Calculated properties

* cubic gallium(III) phosphide (GaP) [#216], Ni_Ga at the Ga core of the 90° Shockley partial dislocation, Burgers vector 1/6⟨112⟩, line along ⟨110⟩, glide plane (111), core structure: glide set, with the double-period reconstruction, one defect per 15.4 Å of line: r2SCAN meta-GGA Ni nearest-neighbour distance at the dislocation core (q = 0) 2.19 Å, Löwdin charge on Ni at the dislocation core in charge state 0 0.69 e, local magnetic moment of Ni at the dislocation core, charge state 0 (Hirshfeld partitioning) 0.76 Bohr magnetons, separation between the most favourable binding site and the centre of the dislocation core in charge state 0 2.8 Å, Voronoi excess volume, before segregation, of its most favourable core site at charge 0 5.8 %
* interstitially incorporated Ni in amorphous WO3, charge state +3, averaged over the lowest-energy site in each cell: r2SCAN meta-GGA (remark: this method missed its lab check; a learned potential made the glass; charge or spin leaves the guest in some cells) NN distance around Ni 1.85 Å
* an extra Ni atom in fluorosilicate glass (SiOF) with 7% F, charge -1, mean over cells' lowest sites: r2SCAN meta-GGA (remark: this method missed its lab check; the glass is a bond-switching model) NN distance around Ni 2.00 Å
* interstitially incorporated Ni in amorphous Zn2SiO4, charge state +1, averaged over the lowest-energy site in each cell: r2SCAN meta-GGA (remark: this method missed its lab check; a learned potential made the glass) NN distance around Ni 1.92 Å
* cubic platinum (Pt) [#225], Pt-site Ni impurity at the 60° dislocation (b = 1/2⟨110⟩), Burgers vector b = 1/2⟨110⟩, ξ = ⟨110⟩, glide on (111), linear defect density of 1 per 8.3 Å: DFT (PBEsol) distance between Ni and its closest neighboring atom in the bulk 2.73 Å, net charge on the nickel atom from Löwdin population analysis, in the bulk 0.40 e, Hirshfeld μ(Ni), bulk site 0.61 Bohr magnetons
* interstitially incorporated Ni in amorphous MgSiO3, charge state 0, averaged over the lowest-energy site in each cell: r2SCAN meta-GGA (remark: this method missed its lab check; a learned potential made the glass) NN distance around Ni 1.85 Å